DFT results

Within PBEsol ΔSCF on r2SCAN+rVV10 geometries, a C atom (in C8H10O2Ru; bonded to O and Ru; one of 2 alike) of the adsorbed product of the step Ru(dmbd)(CO)3 → Ru(dmbd)(CO)2* + CO (dmbd = 2,3-dimethylbutadiene) on hydroxylated α-Al2O3(0001), with 15.3 bridging OH per nm² (coverage 0.73 per nm²) (remark: not checked against measurements; the product may have lower forms) is found to have a core-level C 1s binding-energy shift (relative to C bonded to O and Ru in gaseous Ru(dmbd)(CO)3) of -1.56 eV.